First-principles data

the surface reaction Al(iPr-amd)(C2H5)2(a) → Al(C2H5)2(a) + iPr-amd(a) on a slab of Al-terminated NiAl(100) (iPr-amd: N,N'-diisopropylacetamidinate) was studied in harmonic transition-state theory on r2SCAN+rVV10//rev-vdW-DF2 (remark: the same calculation in rev-vdW-DF2 missed its lab check on barriers), where its log₁₀(k_−1/s⁻¹), reverse step, per site with θ = 1 for each reacting adsorbate, T = 300 °C equals 0.5 and its base-10 logarithm of the reactive sticking coefficient at 300 °C equals 0.0. the reaction Zr(CH3C(CH2)CH3)CpCl2* → ZrCpCl2* + CH3C(CH2)CH3* on Al-terminated D023-ZrAl3(110) was studied in harmonic transition-state theory on rev-vdW-DF2 (remark: this method missed its lab check on barriers), where its log₁₀(k_−1/s⁻¹), reverse step, per site with θ = 1 for each reacting adsorbate, T = 300 °C equals 2.2. Within harmonic transition-state theory on rev-vdW-DF2, CH3CH2I(a) → C2H5(a) + I(a) on the Mo(110) surface with a preadsorbed chlorine density of 8.9 atoms/nm² (1.12 nm² cell) (remark: this method missed its lab check on clean surfaces' barriers; the layer rearranges into a higher form than its reference, and a lower one may exist; the barrier may be too high, as the path starts above the reactants' lowest state; the saddle is mainly another motion than the bond's breaking) is found to have a log₁₀(k_−1/s⁻¹), reverse step, per site with θ = 1 for each reacting adsorbate, T = 300 °C of 4.6. the formation of Mo(NH)Br* and HBr* from Mo(HBr)(NH)Br* on the Mo/N-terminated (001) facet of β-phase Mo2N was studied in harmonic transition-state theory on r2SCAN+rVV10//rev-vdW-DF2 (remark: the same calculation in rev-vdW-DF2 missed its lab check on barriers), where its log₁₀(k_−1/s⁻¹), reverse step, per site with θ = 1 for each reacting adsorbate, T = 300 °C equals 5.3. AlH(CH3)2* dissociation to AlH(CH3)* and CH3* on the Al-terminated Al3Ta(110) surface at a precoverage of 5.7 I nm⁻² (1.4 nm² cell) was studied in harmonic transition-state theory on r2SCAN+rVV10//rev-vdW-DF2 (remark: the same calculation in rev-vdW-DF2 missed its lab check on clean surfaces' barriers; the layer rearranges into a higher form than its reference, and a lower one may exist; an adsorbed state may be short-lived; only an estimate, as no saddle converged; further bonds break past the saddle), where its log₁₀(k_−1/s⁻¹), reverse step, per site with θ = 1 for each reacting adsorbate, T = 300 °C equals 12.3. Within harmonic transition-state theory on RPBE//rev-vdW-DF2, the reaction Al(Me-amd)Cl2* → AlCl2* + Me-amd* on Al/Cu-terminated θ-CuAl2(101) (Me-amd: N,N'-dimethylacetamidinate) (remark: a lower minimum than the products' lies just after the saddle) is found to have a log₁₀(k_−1/s⁻¹), reverse step, per site with θ = 1 for each reacting adsorbate, T = 300 °C of 11.8. the reaction SiH4* + Br* → SiH3* + HBr* on Si-terminated Mo3Si(110) precovered with 7.4 Br per nm² (1.35 nm² cell) was studied in harmonic transition-state theory on rev-vdW-DF2 (remark: this method missed its lab check on clean surfaces' barriers; the layer rearranges into a higher form than its reference, and a lower one may exist; an adsorbed state may be short-lived; the barrier may be too high, as the path starts above the reactants' lowest state; only an estimate, as no saddle converged), where its log₁₀(k_−1/s⁻¹), reverse step, per site with θ = 1 for each reacting adsorbate, T = 300 °C equals -12.1. Within harmonic transition-state theory on RPBE//rev-vdW-DF2, the reaction Al(CH3CH(CH2)CH3)2(Me-amd)* → Al(CH3CH(CH2)CH3)(Me-amd)* + CH3CH(CH2)CH3* on Al/Cu-terminated η2-CuAl(001) (axes b < c < a) (Me-amd: N,N'-dimethylacetamidinate) is found to have a log₁₀(k_−1/s⁻¹), reverse step, per site with θ = 1 for each reacting adsorbate, T = 300 °C of 0.7 and a base-10 logarithm of the reactive sticking coefficient at 300 °C of -13.4. the reaction Si3H8* → SiH3SiH2* + SiH3* on Si-terminated C54-TiSi2(111) precovered with 5.9 I per nm² (1.36 nm² cell) was studied in harmonic transition-state theory on optB88-vdW//rev-vdW-DF2 (remark: the same calculation in rev-vdW-DF2 missed its lab check on clean surfaces' barriers; the layer rearranges into a higher form than its reference, and a lower one may exist; the surface itself rearranges; the layer has a lower arrangement that the search missed), where its log₁₀(k_−1/s⁻¹), reverse step, per site with θ = 1 for each reacting adsorbate, T = 300 °C equals -0.8. Within harmonic transition-state theory on r2SCAN+rVV10//rev-vdW-DF2, the reaction Rh(MeCp)* + O* → Rh(cyclo[C(CH2)CHCHCHCH])* + OH* on Rh(111) (remark: the same calculation in rev-vdW-DF2 missed its lab check on barriers; an adsorbate's ring lies on the surface, and has nearly left its metal; the barrier may be too low, as DFT didn't follow the whole path; the slab's lower magnetic state isn't used) is found to have a log₁₀(k_−1/s⁻¹), reverse step, per site with θ = 1 for each reacting adsorbate, T = 300 °C of 2.7. Within harmonic transition-state theory on optB88-vdW//rev-vdW-DF2, Si2H6(a) → SiH3SiH2(a) + H(a) on the Ru(10-15) surface with a preadsorbed oxygen density of 8.9 atoms/nm² (1.35 nm² cell) (remark: the same calculation in rev-vdW-DF2 missed its lab check on clean surfaces' barriers; the layer rearranges into a higher form than its reference, and a lower one may exist; an adsorbate has partly split; an adsorbed state may be short-lived; the search may have missed a lower arrangement of the layer; the barrier may be too low, as DFT didn't follow the whole path) is found to have a log₁₀(k_−1/s⁻¹), reverse step, per site with θ = 1 for each reacting adsorbate, T = 300 °C of 5.8. SiH2I2(ads) → SiHI2(ads) + H(ads) on NiSi2(111) (Si termination, Cl precoverage 8.7 nm⁻²) (1.15 nm² cell) was studied in harmonic transition-state theory on optB88-vdW//rev-vdW-DF2 (remark: the same calculation in rev-vdW-DF2 missed its lab check on clean surfaces' barriers; the surface itself rearranges; an adsorbed state may be short-lived; the layer rearranges into a higher form than its reference, and a lower one may exist), where its log₁₀(k_−1/s⁻¹), reverse step, per site with θ = 1 for each reacting adsorbate, T = 300 °C equals 3.9. Within harmonic transition-state theory on r2SCAN+rVV10//rev-vdW-DF2, the reaction Zn(C2H5)2* + WO2Cl2* → Zn(C2H5)2Cl* + WO2Cl* on W(110) (remark: the same calculation in rev-vdW-DF2 missed its lab check on barriers; a bond is so stretched that an adsorbate may be little more than its pieces; the path's real top is probably higher; only an estimate, as no saddle converged) is found to have a log₁₀(k_−1/s⁻¹), reverse step, per site with θ = 1 for each reacting adsorbate, T = 300 °C of 7.0. the reaction Ir(cod)(Cp)* + H* → Ir(cod)* + CpH* on Ir(211) (cod: 1,5-cyclooctadiene) was studied in harmonic transition-state theory on r2SCAN+rVV10//rev-vdW-DF2 (remark: the same calculation in rev-vdW-DF2 missed its lab check on barriers; the saddle is only one stage's, and another may be higher; the barrier may be far too high, as the path may not begin at the reactant's lowest pose; DFT didn't follow the whole path), where its log₁₀(k_−1/s⁻¹), reverse step, per site with θ = 1 for each reacting adsorbate, T = 300 °C equals -28.9. SiH3N(CH3)2* → N(CH3)2* + SiH3* on Si-precovered (14.4 nm⁻²) Ru/Si-terminated CsCl-type RuSi(110) (0.97 nm² cell) was studied in harmonic transition-state theory on rev-vdW-DF2 (remark: this method missed its lab check on clean surfaces' barriers; the surface itself rearranges), where its log₁₀(k_−1/s⁻¹), reverse step, per site with θ = 1 for each reacting adsorbate, T = 300 °C equals 2.8. MoOCl3* → MoOCl2* + Cl* on the Si-terminated Mo5Si3(110) surface was studied in harmonic transition-state theory on r2SCAN+rVV10//rev-vdW-DF2 (remark: the same calculation in rev-vdW-DF2 missed its lab check on barriers; the barrier may be too low, as DFT didn't follow the whole path), where its log₁₀(k_−1/s⁻¹), reverse step, per site with θ = 1 for each reacting adsorbate, T = 300 °C equals 4.4 and its base-10 logarithm of the reactive sticking coefficient at 300 °C equals 0.0.